{"formula": "ordered Mg0.75Zn0.25O(010) surface", "sg": "#8", "case": "8.2 Å slab", "xc": "DFT-HSE06", "surface energy [J/m²]": 1.3}
{"formula": "YScIr", "sg": "P-62m", "case": "(10-10) surface, 18.3 Å film", "xc": "DFT-PBEsol", "surface energy [J/m²]": 1.3}
{"formula": "ZnRu2W(110) surface", "sg": "#225", "case": "6.4 Å slab", "xc": "DFT-HSE06", "remark": "doubtful: it includes the strain energy of another functional's geometry", "surface energy [J/m²]": 3.0}
{"formula": "NbZr2Hf2N5(110) surface", "sg": "#107", "case": "9.0 Å slab", "xc": "DFT-r2SCAN", "surface energy [J/m²]": 1.5}
{"formula": "InCsBr3(110) surface", "sg": "#225", "case": "8.0 Å slab", "xc": "DFT-HSE06", "surface energy [J/m²]": 0.1}
{"formula": "NiLaGe2(001) surface", "sg": "#62", "case": "15.7 Å slab", "xc": "DFT-PBEsol", "surface energy [J/m²]": 1.3}
{"formula": "Al3NiPtRh(110) surface", "sg": "#99", "case": "8.3 Å slab", "xc": "SevenNet-0 (machine-learned potential)", "surface energy [J/m²]": 1.2}
{"formula": "Al2Co3W(110) surface", "sg": "#123", "case": "5.8 Å slab", "xc": "DFT-r2SCAN", "surface energy [J/m²]": 2.8}
{"formula": "TaAsTe(001) surface", "sg": "#71", "case": "12.9 Å slab", "xc": "DFT-PBEsol", "surface energy [J/m²]": 1.3}
{"formula": "CoNdSi3(100) surface", "sg": "#107", "case": "6.1 Å slab", "xc": "MACE-MPA-0 (machine-learned potential)", "surface energy [J/m²]": 1.4}
{"formula": "AlSc4Mg3(110) surface", "sg": "#123", "case": "9.9 Å slab", "xc": "DFT-PBEsol", "surface energy [J/m²]": 1.3}
{"formula": "CsKO", "sg": "C2/m", "case": "(001) surface, 20.3 Å film", "xc": "PBEsol+D3(BJ)", "remark": "doubtful: it includes the strain energy of another functional's geometry", "surface energy [J/m²]": 0.3}